First-principles data

[HSE06] Al_Hf in the Mo(110)–m-HfO2(010)–Mo(110) capacitor stack, in monoclinic HfO2, 5.5 Å from the outermost electrode layer at interface 1, site with 7 O nearest neighbours, areal density 9.4×10¹³ cm⁻² (remark: one site in one model): charge state q(E_F = E_F,electrode) = -1 e, Bader charge transfer from defect to electrode, in electrons gained by the electrode = -0.23, shortest bond length of the Al atom, to O = 1.850 Å, Bader partial charge of Al = 2.59 e
[r2SCAN with HSE06 band edges] ordered Ga0.875Al0.125As in F-43m, germanium substitutional on aluminum (Ge_Al), chemically ordered alloy, elemental reservoirs (Δμ_i = 0 for all species) (remark: not checked against measurements): midgap formation energy = 1.46 eV, stable charge state q at midgap E_F = 1 e
[ωB97M-V/SMD//B3LYP-D4] aqueous germanium–hydrogen bond oxidation in the GeH2(SiH3)–H cluster model of SiGe with ClO⁻ as the oxidizing agent, single-step oxidation in 1 M etchant, 3 extra water molecules treated explicitly (remark: this method missed its lab check; the change with temperature is unreliable; B3LYP-D4 and ωB97M-V disagree, so the saddle may be misplaced; only the oxidant's O transfer was searched, and its Cl transfer may be much faster; ωB97M-V's barriers for Ge and SiGe are far above those from measured etch rates): activation free energy at 80 °C (largest rise from the reactants or any earlier minimum) = 142.7 kJ mol⁻¹, log10 of the reaction rate per bond in 1/s from the Eyring equation at 80 °C with 1 M etchant = -8.2
[ωB97M-V/SMD//B3LYP-D4] TS2 (Ge–O hydrolysis by H2O, SiGe model cluster GeH(SiH3)2-OH, aqueous phase), 3 further explicit waters, in pure water, associative path; at this point: Ge-O breaks and 2 H transfers: Ge-O WBO (bond to leaving group) = 0.27, IAO net charge q(Ge) of the central atom = 0.43 e, charge of the departing O atom in the intrinsic atomic orbital basis = -0.73 e
[r2SCAN with HSE06 band edges] WO3 in P21/c, interstitial N (remark: a lower state may be missing; a charge may not be stable; an unsure finite-size correction; the host's gap is unsure): E(+3/+5) - E_VBM = 1.23 eV, E_CBM - E(+3/+5) = 1.88 eV
[PBEsol on r2SCAN+rVV10 geometries] ferroelectric orthorhombic (Pca2_1) ZrO2(001) sandwiched between RhAl(110) electrodes under short-circuit conditions, 8 cation layers, mismatch taken up by straining the CsCl-type RhAl, abrupt interfaces, no domain walls, P = 0 taken at cubic fluorite (remark: the same calculation in HSE06 missed its lab check): n-type Schottky barrier with polarisation pointing towards the interface = 1.78 eV
[PBEsol ΔSCF on r2SCAN+rVV10 geometries] bare Rh(111) surface, surface Rh atom (bonded to 9 Rh, and to C of the adsorbate; 0.1 Å above the adsorbate-free surface's top heavy atom) beside intact adsorbed CoCp2, coverage 1.01 × 10¹⁴ cm⁻² (remark: its lab check passed, but had no case like this; partly dissociated, with a bond stretched by over 18%; includes a rearrangement of the slab): Rh 3d5/2 BE (vs. E_F, one-point calibration to experiment) = 307.00 eV, Rh 3d5/2 chemical shift referenced to the substrate's own Rh 3d5/2 line = -0.22 eV
[one-shot HSE06 on r2SCAN+rVV10 orbitals and geometries] a free-standing (-111) film of 6 cation layers cut from monoclinic (P21/c) Hf0.5Zr0.5O2, Hf and Zr in alternate planes, bare, doped with 2 In for Hf and 1 O vacancy per 44 Å² cell, dopants in the outermost cation layer (remark: not checked against measurements): dopant solution energy per In atom, bixbyite In2O3 consumed and monoclinic HfO2 released = 0.125 eV per In
[r2SCAN+rVV10] α-cristobalite SiO2(101) slab bearing 4.9 single silanols (≡Si-OH) per square nanometer of surface, loss peak (mostly the O-H stretch of OH bonded to Hf; the lower in wavenumber of 2 such) in the infrared difference spectrum (after less before, reacting groups only, field normal to the surface, 20 cm-1 line width) of the step Hf-O-H* + Ti(OMe)4 → Hf-O-Ti(OMe)3* + MeOH (earlier: HfCl4 binds at O-H and loses Cl as HCl, then H2O replaces the grafted group's Cl with OH, releasing HCl (three times)), lateral cell size 1.6 nm² (remark: not checked against measurements; the product may have lower forms): equivalent single-line IR intensity of the bleach (peak-height basis, per cell) = 16 km/mol
[DD-PBE0 on HSE06 geometries] corundum (alumina), complex of a zinc substitutional on aluminum and a hydrogen interstitial defect (Zn_Al–H_i), +1 charge state, S = 1/2, symmetry close to C1: total net spin on aluminum atoms = -0.02 electrons, total net spin on hydrogen atoms = 0.00 electrons, total net spin on oxygen atoms = 1.02 electrons, total net spin on zinc atoms = 0.01 electrons
[ωB97M-V//ωB97X-D3(BJ)] gas-phase protolysis WH2Cp2 + HN(CH3)2 → WH(N(CH3)2)Cp2 + H2 (remark: this method missed its lab check on transition metals' reaction enthalpies): Δ_rH(298 K) = 39.6 kJ mol⁻¹, Gibbs free energy of reaction at 100 °C and 1 bar = 58.4 kJ mol⁻¹, Gibbs free energy of reaction at 200 °C and 1 bar = 63.1 kJ mol⁻¹, Gibbs free energy of reaction at 300 °C and 1 bar = 67.4 kJ mol⁻¹, Gibbs free energy of reaction at 400 °C and 1 bar = 71.4 kJ mol⁻¹
[HSE06] BN (boron nitride) in F-43m, potassium substitutional on boron (K_B) (remark: not converged with the cell's size): emission bandwidth at 300 K for electron capture by a center of charge -1 = 0.71 eV
[harmonic transition-state theory on optB88-vdW//rev-vdW-DF2] the reaction Al(CH3)2Cl* → Al(CH3)2* + Cl* on Al/Rh-terminated RhAl(110) precovered with 7.9 CH3 per nm², 1.01 nm² cell (remark: the same calculation in rev-vdW-DF2 missed its lab check on clean surfaces' barriers; the saddle has no imaginary mode on a rigid slab; the layer rearranges into a higher form than its reference, and a lower one may exist; may be too fast, as any rise to the separated fragments isn't counted): log10(k_f/s⁻¹) at 200 °C = -14.2, log10(k_f/s⁻¹) at 300 °C = -9.9, log10(k_f/s⁻¹) at 400 °C = -6.9, log₁₀ of the reaction probability per gas-surface collision at 300 °C, without blocking by the layer = -21.5
[r2SCAN ΔSCF on r2SCAN+rVV10 geometries] clean β-Si3N4(0001) surface, F atom (in F4Mo; bonded to Mo; F-Mo 1.82 Å) of reacted MoF6 (split into F3Mo (on N) and 3 × F (on Si)), coverage 0.67 × 10¹⁴ cm⁻² (remark: its lab check passed, but had no case like this; the surface is metastable, as it has a lower form; other products may be lower; less sure, as electrons probably drifted into a level that the hole pulls down): F 1s BE (vs. E_vac of the adsorbate-free surface, one-point calibration to experiment) = 691.86 eV
[RPBE] Pd (palladium) in Fm-3m, (111)[-1-12] shear loading, all other σ_ij = 0 (remark: past the first instability in r2SCAN): shear stress based on instantaneous area at a shear strain γ of 10.5% = 3.36 GPa, shear stress based on instantaneous area at a shear strain γ of 14% = 4.48 GPa, shear stress based on instantaneous area at a shear strain γ of 17.5% = 5.34 GPa, shear stress based on instantaneous area at a shear strain γ of 21% = 5.83 GPa, shear stress based on instantaneous area at a shear strain γ of 24.5% = 6.06 GPa, shear stress based on instantaneous area at a shear strain γ of 28% = 6.12 GPa
[r2SCAN+rVV10] tetragonal (P42/nmc) Hf0.5Zr0.5O2 with Sc on 6.25% of the cation sites and Cl on 3.12% of the anion sites, stress-free, one quasi-random Hf15Zr15Sc2O62Cl2 cell (remark: the tetragonal cell is distorted, and is tetragonal only on average): mass per unit volume = 7.877 g/cc, effective frequency of the polar phonons = 253 cm-1
[r2SCAN] amorphous In-Ga-O with In:Ga = 1:1, In atom (bonded to 4 O; to 5 O without the defect; 2.55 Å from the defect) at an O vacancy holding one H (charge +1; as H on metal; the missing O was bonded to 3 In and 1 Ga; nearest metals In at 2.0 Å, In at 2.1 Å, Ga at 2.4 Å, In at 2.6 Å and In at 3.8 Å) (remark: such values missed their lab check, which had only other elements; a learned potential made the glass): ¹¹⁵In quadrupole coupling C_Q (eQV_zz/h) = 237 MHz, EFG asymmetry parameter η = 0.38
[DD-PBE0 on HSE06 geometries] monoclinic HfO2 in P21/c, Lu on Hf's site, charge 0, spin 1/2, about C1 symmetry, nucleus: Hf with 7 O at 2.04 to 2.22 Å, 2.21 Å from the atom with the most spin (remark: a lower, rearranged state exists; the isotropic part lacks core polarization): isotropic component of the ¹⁷⁷Hf hyperfine tensor = -14.3 MHz, dipolar ¹⁷⁷Hf hyperfine coupling constant T (A∥ = a_iso + 2T) = -0.66 MHz
[LAK ΔSCF on r2SCAN geometries] Mo(110)/a-Al2O3/Mo(110) MIM structure with 6.2 added oxygen atoms per nm², O atom (bonded to 2 Al at 1.72 to 1.86 Å and 1 La at 2.29 Å; bonded to the added La; 3.5 Å into the amorphous Al2O3 from the electrode's outer plane) at La on Al's site (2.4 Å into the amorphous Al2O3 from the electrode's outer plane) in a stack (remark: atoms' shifts narrowly missed their lab check; one small model of the interface; the stack has a lower, rebuilt form): O 1s binding energy shift with respect to the same atom without the defect = -0.63 eV
[r2SCAN+rVV10//rev-vdW-DF2] SiO(ads) on Mo3Si(110) with Si termination and a precoverage of 17.7 Si/nm², simulation cell of 1.35 nm² in the surface plane (remark: the same calculation in rev-vdW-DF2 missed its lab check on clean surfaces; the surface itself rearranges; the search may have missed a lower arrangement of the layer): binding energy to the surface (negative if bound) = -3.15 eV, E_ads − E_ads(clean surface), positive if weaker = -0.04 eV
[HISS] beta-silicon carbide, beryllium substitutional on silicon (Be_Si), net spin moment: 1 μB for charge -1, 0 μB for charge -2 (remark: such barriers missed their lab check, and real ones can be far lower): height of the crossing point above the initial-state minimum in the configuration coordinate diagram, electron capture at q = -1 = 0.02 eV, Marcus barrier for electron capture in charge state -1 = 0.04 eV, Marcus barrier for hole capture in charge state -2 = 0.18 eV
[rev-vdW-DF2] decomposition of SiH3CH3* to CH3* + SiH3* on t-WSi2(112) with Si termination and a precoverage of 18.5 W/nm², simulation cell of 1.24 nm² in the surface plane (remark: this method missed its lab check on clean surfaces' barriers; an adsorbed state may be short-lived; the layer is metastable; only an estimate, as no saddle converged; further bonds break past the saddle): reverse activation barrier from the separately adsorbed products = 0.96 eV
[r2SCAN+rVV10 on rescaled r2SCAN geometries] RhSi (rhodium silicide) in Pnma, I bound to the Si vacancy, I neighbouring 6 Rh and 4 Si, vacancy creation included, I from HI precursor giving off H2, Si removed to its elemental phase (remark: not checked against measurements): heat of solution without zero-point correction = 3.60 eV, E_sol incl. r2SCAN ZPE = 3.63 eV
[PBE0-D3(BJ)/SMD//B3LYP-D4] H3O⁺-mediated Ge–O bond hydrolysis in Ge(OH)3–OGe(OH)3 (GeO2 cluster model) in aqueous solution, 4 additional explicit water molecules, 1 M etchant, associative mechanism (remark: this method missed its lab check; in ωB97M-V/SMD it lies below a neighboring minimum, so is no barrier from that side; probably too high, as the hydronium must stay beside the bond): relative free energy of the second transition structure (H transfer) at 25 °C, with the sum of the isolated reactants set to zero = 36.7 kJ mol⁻¹, ΔG(separated reactants → H-transfer TS3) at 25 °C = 33.7 kJ mol⁻¹
[binary-encounter-Bethe (BEB) theory on G0W0 levels//ωB97X-D3(BJ)] gaseous HfF4(PMe3), name: tetrafluoro(trimethylphosphine)hafnium (remark: not checked against measurements): maximum total electron-impact ionization cross section = 20.6 Å², electron kinetic energy at the ionisation cross-section peak (E_peak) = 88 eV
[r2SCAN+rVV10] a free-standing (110) film of 6 cation layers cut from rutile (P42/mnm) TiO2, 2×1 cell, bare, doped with 1 Ca for Ti and 1 O vacancy per 38 Å² cell, dopants in the second cation layer (remark: not checked against measurements; includes a move of the O vacancy to the surface): solution energy (taking up rock-salt CaO and giving off rutile TiO2) = 1.673 eV per Ca, doping-induced shift of the dopant-side vacuum level relative to the far-side vacuum level = -0.31 eV
[LAK on r2SCAN geometries] ZnO (P63mc) at a doping level of 1.2×10²¹ cm⁻³ (2.78% substitution of Zn by Ge), periodic impurity array (q = 0), undoped r2SCAN latt. params., site sym. 3m, w/o SOC (remark: not checked against measurements; another form is close in energy, and other methods may prefer it; the Fermi level is uncertain): Fermi level position with respect to the conduction band edge (E_F − E_c) = 1.641 eV
[r2SCAN] non-crystalline In–Ga–Zn oxide with [In]:[Ga]:[Zn] = 4:1:1, O atom (bonded to 4 In; 3.12 Å from the defect) at interstitial H (charge -1; as a hydroxyl; nearest metals Zn at 2.4 Å, In at 2.5 Å, Zn at 2.7 Å, In at 2.8 Å and In at 3.0 Å) (remark: such values missed their lab check; a learned potential made the glass; it may ionize in a larger cell; metals trap two of the electrons, and in HSE06 such forms are almost never as stable as charge +1; the sign means little, as η is near 1): ¹⁷O C_Q = 1.86 MHz, EFG asymmetry parameter η = 0.92
[r2SCAN] an extra Na atom in amorphous Ni60Nb40, relaxed from the largest voids, mean over sites (remark: this method missed its lab check; a learned potential made the glass; single hops understate the barrier to diffusion): lowest single-hop migration barrier = 2.06 eV
[ωB97X-D3(BJ)] gaseous ScEt3⁻, doublet, rearranged, anion of: triethylscandium: minimum internuclear distance r_min(Sc–C) = 2.241 Å
[LAK on r2SCAN geometries] non-crystalline In–Ga–Zn oxide with [In]:[Ga]:[Zn] = 1:4:1, O atom (bonded to 2 Ga and 1 Zn; 3.90 Å from the defect) at an O vacancy holding one H (charge -1; as H on metal; the missing O was bonded to 1 In, 1 Ga and 1 Zn; nearest metals Ga at 1.7 Å, In at 2.0 Å, Zn at 2.2 Å, Ga at 3.2 Å and Ga at 3.7 Å) (remark: such values missed their lab check; a learned potential made the glass; metals trap two of the electrons, and in HSE06 such forms are almost never as stable as charge +1): ¹⁷O C_Q = 5.89 MHz
[harmonic transition-state theory on optB88-vdW//rev-vdW-DF2] step Co(CH3NC(CH3)NCH2)L* → CoL* + CH3NC(CH3)NCH2* (L = N,N'-dimethylacetamidinate) on Co/Si-terminated CoSi2(110), Me-amd: N,N'-dimethylacetamidinate (remark: the same calculation in rev-vdW-DF2 missed its lab check on barriers): log10(k_f/s⁻¹) at 200 °C = 10.3, log10(k_f/s⁻¹) at 300 °C = 11.1, log10(k_f/s⁻¹) at 400 °C = 11.7, log10(k_rev/s⁻¹) at 300 °C, per site at unit coverages = -9.4